First-principles data

At the DFT-HSE06 level, SrZnC2O6 (space group R-3) shows an elastic Debye temperature θD of 426.5 K. According to r²SCAN+SOC, Sn4S3Se (space group I4/mmm) has an atomic volume of 25 Å³/atom. According to MS1, Na2H2I3Br (space group Fmm2) has an E_form of -0.7 eV atom⁻¹. At the DFT-HSE06 level, ScAsO4 (space group I41/a) shows a lattice parameter along the a axis of 4.797 Å, a c of 10.73 Å, a calculated density of 4.947 g/cc and a mean NN distance of 1.775 Å. At the B3PW91 level, In2Si2S3O3 (space group P1) shows a theoretical direct band gap of 3.254 eV. At the SevenNet-l3i5 (machine-learned potential) level, MgCdCo2O4 (space group R3m) (remark: not the ground state) shows an incompressibility of 114 GPa. According to DFT-HSE06, ordered Sn0.25Ge0.125Si0.625 (space group P-42m) (+1.5% uniaxial strain along [110]) has a theoretical electronic band gap of 0.7 eV. At the MACE-MPA-0 (machine-learned potential) level, WTaTi2N4 (space group I4/mmm) shows a single-crystal elastic constant C44 of 31.51 GPa, a Poisson's ratio (Hill) of 0.383, a longitudinal acoustic velocity (polycrystalline average) of 6.059 km s⁻¹, a polycrystalline transverse sound velocity of 2.638 km s⁻¹ and an elastic Debye temperature θD of 411.9 K. At the DFT-HSE06 level, ordered CdS0.4Se0.6 (space group R3m) (+1% biaxial strain in the (0001) plane) shows a min. optical phonon freq. at Γ (imag. as negative) of 27.11 1/cm. At the DFT-HSE06 level, MgHf2N (space group Cmcm) (on the lattice of Hf2ZnN) shows a density of electronic states g(E) within roughly 0.2 eV on either side of the Fermi level of 0.294 states/eV per atom. According to DFT-PBEsol, V2HfSrO8 (space group C2/m) (+1.5% uniaxial strain along [001], other dimensions held) has a theoretical direct band gap of 3.127 eV. According to HSE06+BSE, KAl2NbO6 (space group R3) has a lowest direct exciton binding energy of 1.133 eV, an energy of the first bright exciton of 3.769 eV and a refractive index at 589 nm including excitonic effects of 2.120.